[MS-B86bl] ordered W₀.₆₂₅Mo₀.₃₇₅ (No. 123): cell volume per atom = 15.7 Å³/atom
[DFT (r2SCAN)] Mg₆S₅Te (No. 146): cell volume per atom = 24.1 Å³/atom
[DFT (PBEsol)] Cu4Al (P213), +1% biaxial strain in the (001) plane: theoretical electronic band gap = 0.00 eV
[MACE-MPA-0 (machine-learned potential)] Sr2CaTi3O9 (Pm): formation energy from the elements = -3.29 eV/atom
[rMS-RPBEl] Sn₂In₂Te₅ (No. 156), P3m1 ordering, 36% unlike pairs (remark: doubtful: it includes the strain energy of another functional's geometry): formation energy from the elements = -0.25 eV/atom
[DFT (PBEsol)] Rb₂Ge₃Te₅ (No. 12): lowest q = 0 optical phonon frequency ν_opt (minus sign if imaginary) = 22.15 cm^-1
[LAK] Sc₄Sb₃Se (No. 65): mean density of states in a window of roughly ±0.2 eV centred on EF = 0.290 states/eV per atom
[MACE-MPA-0 (machine-learned potential)] Cd₂HgZnS₄ (No. 8) (remark: without LO-TO splitting): highest Γ-point phonon frequency = 289 cm^-1